{"compound": "cubic Co3Te4", "space_group": "Fd-3m", "method": "DFT (r2SCAN)", "distance between the nearest cobalt and tellurium atoms [Å]": 2.53}
{"compound": "rhombohedral V8W3Al", "space_group": "R3m", "method": "DFT (r2SCAN)", "nearest-neighbour V–V distance [Å]": 2.44, "distance between the nearest vanadium and tungsten atoms [Å]": 2.87, "distance between the nearest vanadium and aluminum atoms [Å]": 2.88}
{"compound": "triclinic C9H8N12O8", "space_group": "P-1", "method": "r2SCAN+rVV10", "distance between the nearest hydrogen and nitrogen atoms [Å]": 1.01, "distance between the nearest carbon and hydrogen atoms [Å]": 1.08, "distance between the nearest oxygen and nitrogen atoms [Å]": 1.21, "distance between the nearest carbon and nitrogen atoms [Å]": 1.29, "nearest-neighbour N–N distance [Å]": 1.32, "nearest-neighbour C–C distance [Å]": 1.38}
{"compound": "Ba12SrPd7", "space_group": "R-3", "method": "DFT (r2SCAN)", "distance between the nearest barium and palladium atoms [Å]": 3.12, "distance between the nearest strontium and palladium atoms [Å]": 3.26}
{"compound": "tetragonal Ca2MgPd3Sn4", "space_group": "P-4m2", "method": "DFT (r2SCAN)", "distance between the nearest palladium and tin atoms [Å]": 2.62, "distance between the nearest magnesium and tin atoms [Å]": 2.79, "distance between the nearest calcium and tin atoms [Å]": 3.38}
{"compound": "orthorhombic SrIrGaAl3", "space_group": "Pmma", "method": "DFT (r2SCAN)", "distance between the nearest iridium and aluminum atoms [Å]": 2.37, "distance between the nearest iridium and gallium atoms [Å]": 2.74, "distance between the nearest strontium and iridium atoms [Å]": 3.12}
{"compound": "tetragonal HfNiIr2", "space_group": "P4/mmm", "method": "DFT (r2SCAN)", "distance between the nearest hafnium and iridium atoms [Å]": 2.72, "distance between the nearest nickel and iridium atoms [Å]": 2.72}
{"compound": "Ba3PtSe2", "space_group": "Immm", "method": "r2SCAN+rVV10", "distance between the nearest barium and platinum atoms [Å]": 3.21, "distance between the nearest barium and selenium atoms [Å]": 3.27}